DFT results

## hexagonal Pb₃NiHo₅ (space group P6₃/mcm, hexagonal)
GGA-PBEsol results
formation energy: -0.6 eV per atom

## trigonal TiGaO₃ (space group P-3, trigonal)
r²SCAN results
formation energy: -2.7 eV per atom